Computed values

At the WC level, a Pb substitutional on Sn in orthorhombic Ge2Si5Sn in Amm2 (sublattice concentration 1/4) (remark: doubtful: it includes the strain energy of another functional's geometry) shows a substitution energy E_sub of 0.79 eV.

At the DFT (PBEsol) level, Fe substituting for Co (site 2 of 2) in RhCo2Ni3Al6 in Amm2 (1 in 4) shows a substitution energy E_sub of 0.28 eV.

According to AM05, a Nb substitutional on Pd in B2 MnPd in Pm-3m (sublattice concentration 1/16) (remark: doubtful: it includes the strain energy of another functional's geometry) has a substitution energy E_sub of 1.56 eV.

At the WC level, a Hf substitutional on Ag in chalcopyrite silver aluminum sulfide (sublattice concentration 1/8) (remark: doubtful: it includes the strain energy of another functional's geometry) shows a substitution energy E_sub of 1.87 eV.

According to DFT (PBEsol), a Hg substitutional on Zn (site 3 of 3) in monoclinic Cd2MgTe6Zn3 in Pm (sublattice concentration 1/12) has a substitution energy E_sub of 0.43 eV.

At the PET-OMAD-S (machine-learned potential) level, Pb substituting for In (site 1 of 3) in La2RhIn8 in Cmmm (1 in 24) shows a substitution energy E_sub of 0.08 eV.

At the SOGGA level, a S substitutional on As (next to 3 Ga and 1 In) in monoclinic As2Ga2InP in Cm (sublattice concentration 1/12) (remark: doubtful: it includes the strain energy of another functional's geometry) shows a substitution energy E_sub of 0.21 eV.

According to SevenNet-0 (machine-learned potential), a Li substitutional on Zn (next to 2 Pd and 10 Zn) in tetragonal PdZn8 in I4/mmm (sublattice concentration 1/24) has a substitution energy E_sub of -0.70 eV.